Calculated properties

A vacancy of O in monoclinic HfO2 [P21/c] (on the O site with 3 Hf neighbours at a mean 2.08 Å, net spin 1 μB at charge +1 and 0 μB at charge 0, in a metastable form at charge 0) was studied in r2SCAN + one-dimensional multiphonon theory with HSE06 coupling (remark: other routes probably dominate; such values missed their lab check badly, and real capture can be far faster), where its electron capture cross-section σn at 300 K via direct multiphonon emission, defect charge q = +1 before capture equals 3.5e-16 cm².

Within DD-r2SCAN + one-dimensional multiphonon theory with HSE06 coupling, Pd_Si in 4H-silicon carbide (Si(h) site, total magnetization 0 μ_B (q = +2) and 1 μ_B (q = +1)) (remark: other routes probably dominate; such values missed their lab check badly, and real capture can be far faster) is found to have a direct multiphonon hole capture cross-section at 300 K, charge state +1 of 9.7e-21 cm².

The B_Ga-v_Ga complex in wurtzite gallium nitride (spin magnetic moments of 1 and 0 μB in charge states -2 and -3, respectively) was studied in r2SCAN + one-dimensional multiphonon theory with HSE06 coupling (remark: other routes probably dominate; such values missed their lab check badly, and real capture can be far faster), where its electron capture cross-section σn at 300 K via direct multiphonon emission, defect charge q = -2 before capture equals 9.6e-24 cm².